1. SrCeNi2P2 [P-3m1]: r2SCAN site moments (Ce) 0.51 μB, site moments (Ni) -0.05 μB
2. AcCoPaO5 [C2/c]: HSE06 calculated band gap 4.11 eV
3. Sc2HfIr3 [Cmmm]: r2SCAN colour CIELAB (L*) 74, colour CIELAB (a*) 8, colour CIELAB (b*) 7, colour CIELAB (C*) 11
4. Rb2SeO3 [P321]: r2SCAN hole mass (in the ab plane) 7.2 m_e, hole mass (along c) 4.0 m_e
5. LaBi2Cu2O4S2 [I4/mmm]: r2SCAN+rVV10 elastic constant (C11) 150 GPa, elastic constant (C12) 68.9 GPa, elastic constant (C13) 51.7 GPa, elastic constant (C33) 87.8 GPa, elastic constant (C44) 28.1 GPa, elastic constant (C66) 60.1 GPa
6. C40H34N4 [P-1]: r2SCAN+rVV10 calculated least direct gap 1.47 eV
7. Cs2Rb3IO6 [C2/m]: r2SCAN mean Bader basin volume (Cs) 33.4 Å³, mean Bader basin volume (Rb) 25.5 Å³, mean Bader basin volume (I) 8.9 Å³, mean Bader basin volume (O) 15.9 Å³
8. Rh2PtZn3 [P4/mmm]: r2SCAN states at the Fermi level 0.33 per eV per atom
9. Ba2CuAgSb2 [P-6m2]: r2SCAN+rVV10 bulk over shear modulus 1.53, longitudinal sound speed 3.77 km/s, transverse sound speed 2.23 km/s, mean sound speed 2.47 km/s, Debye temperature 236 K, minimum lattice thermal conductivity 0.47 W/(m K)
10. Hf4MnZn3 [P4/mmm]: r2SCAN unscreened plasma energy of free electrons 2.68 eV, least unscreened plasma energy over polarisations 1.33 eV, lowest plasmon 15.76 eV, sunlight absorbed by an opaque piece 47 %, daylight through a 10 nm film 19 %, width of hyperbolic range 0.00 eV
11. chalcopyrite InGaP2 [I-42d]: r2SCAN bulk over shear modulus 1.74, longitudinal sound speed 5.52 km/s, transverse sound speed 3.14 km/s, mean sound speed 3.49 km/s, Debye temperature 367 K, minimum lattice thermal conductivity 0.82 W/(m K)
12. CaY2Sb2 [P4/mbm]: r2SCAN+rVV10 calculated band gap 0.00 eV
13. Ca3NiAl3Si2 [P-62m]: r2SCAN absorption of a small sphere in water (400 to 700 nm) 15 μm²/μm³, absorption of a small sphere in water (700 to 1350 nm) 4.6 μm²/μm³
14. Sc2Ni2Zn3 [C2/m]: r2SCAN nearest neighbours (Ni–Zn) 2.44 Å, nearest neighbours (Sc–Ni) 2.67 Å
15. cesium triborate [P212121]: r2SCAN with spin–orbit coupling valence spin splitting 8 meV, conduction spin splitting 0.00 meV
16. Ca5SnTe6 [C2/m]: r2SCAN+rVV10 elastic constant (C46) 12.0 GPa